First-principles data

* Li$_2$MgMn$_3$O$_8$ in R$\bar{3}$m: DFT-PBE atomic volume 10.1 A^3/atom
* ScPbPCl$_2$ in P$\bar{6}$m2: GLLB-SC CBM effective mass 1.97 mₑ
* Mo in Im-3m, +2.4% uniaxial strain along [111], other dimensions held: PW91 electronic density of states near the Fermi level (within about 0.2 eV) 0.631 states/eV per atom, Fermi-surface average of v$_F$ 7.946 10⁵ m/s
* CaC2-type SrC$_2$, -1.5% uniaxial strain along [110]: DFT-r2SCAN lowest Γ-point phonon frequency excluding acoustic modes (imaginary reported as negative) 190.6 cm^-1
* WTe$_2$, sheet, -1.5% biaxial strain in its plane: DFT (LDA) electron affinity χ 3.54 eV
* Mo3Al5 in P4/mmm, +4.5% shear strain between [110] and [001]: DFT (LDA) electronic density of states near the Fermi level (within about 0.2 eV) 0.655 states/eV per atom, strain energy 7.937 meV atom⁻¹, shear component of the stress tensor 3.874 GPa
* 4H-Ag in P6$_3$/mmc, started as P63/mmc: DFT-PBE electronic density of states near the Fermi level (within about 0.2 eV) 0.278 states/eV per atom, Drude ħω_p (rms average over x, y and z) 8.825 eV, ħω_p,ab 8.834 eV, bare c-axis plasma frequency ω$_p$,c 8.807 eV, direction-averaged resistivity scaling figure of merit (ρ$_{0λ}$) 8.796 10⁻¹⁶ Ω m², in-plane ρ$_0$ × λ (⊥ c) 8.638 10⁻¹⁶ Ω m² [expt.: Ag (Fm-3m): plasma energy = 9.1 eV (300 K, infrared Drude fit), plasma energy = 9.1 eV (Drude, interband term separate), plasma energy = 9 eV]
* MgLaLuO$_4$ in I4mm: DFT-PBEsol (remark: doubtful) hole eff. mass (directional harmonic avg.) 2.121 mₑ
* BaSrZr$_2$O$_6$ in Pmm2: MACE-MPA-0 (machine-learned potential) bulk modulus 143 GPa
* CoCu3 in R-3m, -4.5% biaxial strain in the (11-20) plane: DFT-PBEsol unit cell dimension c 23.67 Å, D$_{calc}$ 9.788 g/cc, average nearest-neighbour interatomic distance 2.402 Å, shortest Cu nearest-neighbour distance 2.401 Å, distance from copper to the furthest atom in its first coordination sphere 2.608 Å, out-of-plane strain normal to (11$\bar{2}$0) 4.772 %
* CoPtAl$_6$ in P$\bar{6}$m2: DFT-r2SCAN theoretical bandgap energy 0.00 eV
* LaAg$_2$In in Fm$\bar{3}$m, +3% biaxial strain in the (110) plane: vdW-DF-C09 electronic density of states near the Fermi level (within about 0.2 eV) 0.414 states/eV per atom, Fermi-surface average of v$_F$ 5.681 10⁵ m/s, strain energy 14.32 meV atom⁻¹, avg. in-plane stress (+ = tension) 3.029 GPa